crystal	space group	theory	result	observed
ordered Na0.5Li1.5PbO3	C2/m, monoclinic	r2SCAN shifted to the HSE06 gap	refractive index at long wavelengths 2.02; electronic permittivity 4.10; refractive index at 589 nm 2.11; birefringence at long wavelengths 0.055; birefringence at 589 nm 0.057; Abbe number 16	-
ordered TlIn0.5Ga0.5Br2	P2/m, monoclinic	r2SCAN+rVV10 shifted to the HSE06 gap	refractive index at long wavelengths 2.34; electronic permittivity 5.46; refractive index at 589 nm 2.57; birefringence at long wavelengths 0.005; birefringence at 589 nm 0.013; onset of direct absorption at 1 per μm 1.98 eV	-
Sr4Sb2O9	P2_1/c, monoclinic	r2SCAN shifted to the HSE06 gap	refractive index at long wavelengths 1.88; electronic permittivity 3.53; refractive index at 589 nm 1.91; birefringence at long wavelengths 0.013; birefringence at 589 nm 0.015; Abbe number 36	-
LaAc2NpO8	P2/m, monoclinic	r2SCAN shifted to the HSE06 gap	refractive index at long wavelengths 2.29; electronic permittivity 5.24; refractive index at 589 nm 2.48; birefringence at long wavelengths 0.155; birefringence at 589 nm 0.149; onset of direct absorption at 1 per μm 2.44 eV	-
calcium tungsten oxide	I4_1/a, tetragonal	r2SCAN shifted to the HSE06 gap	refractive index at long wavelengths 1.98; electronic permittivity 3.91; refractive index at 589 nm 2.01; birefringence at long wavelengths 0.042; birefringence at 589 nm 0.045; Abbe number 38	refractive index 1.918 (scheelite, at 589 nm), electronic permittivity 3.4 (in the basal plane), size of the birefringence 0.017 (scheelite, at 589 nm)
C9H5O5Re	P-1, triclinic	r2SCAN+rVV10 shifted to the HSE06 gap	refractive index at long wavelengths 1.89; electronic permittivity 3.57; refractive index at 589 nm 1.95; birefringence at long wavelengths 0.071; birefringence at 589 nm 0.082; Abbe number 21	-
Ba3TeO4Br2	Amm2, orthorhombic	r2SCAN+rVV10 shifted to the HSE06 gap	refractive index at long wavelengths 1.90; electronic permittivity 3.60; refractive index at 589 nm 1.93; birefringence at long wavelengths 0.090; birefringence at 589 nm 0.097; Abbe number 34	-
LiGdS2	I41/amd	r2SCAN shifted to the HSE06 gap	refractive index at long wavelengths 2.36; electronic permittivity 5.58; refractive index at 589 nm 2.50; birefringence at long wavelengths 0.019; birefringence at 589 nm 0.028; Abbe number 13	-
RbTlGeOS2	C2/m	r2SCAN+rVV10 shifted to the HSE06 gap	refractive index at long wavelengths 2.15; electronic permittivity 4.63; refractive index at 589 nm 2.26; birefringence at long wavelengths 0.159; birefringence at 589 nm 0.171; Abbe number 14	-
Fr2PbI2Cl2	I4/mmm, tetragonal	r2SCAN shifted to the HSE06 gap+SOC	refractive index at long wavelengths 1.98; electronic permittivity 3.93; refractive index at 589 nm 2.17; birefringence at long wavelengths 0.139; birefringence at 589 nm 0.141; onset of direct absorption at 1 per μm 2.22 eV	-
Fr3RbNa2Bi2	P3m1	r2SCAN+rVV10 shifted to the HSE06 gap	refractive index at long wavelengths 2.97; electronic permittivity 8.84; refractive index at 589 nm 2.70; birefringence at long wavelengths 0.214; birefringence at 589 nm 0.455; onset of direct absorption at 1 per μm 0.57 eV	-
C12H36AgBiI12N4	P-1, triclinic	r2SCAN+rVV10 shifted to the HSE06 gap	refractive index at long wavelengths 2.06; electronic permittivity 4.23; refractive index at 589 nm 2.20; birefringence at long wavelengths 0.096; birefringence at 589 nm 0.115; Abbe number 8.1	-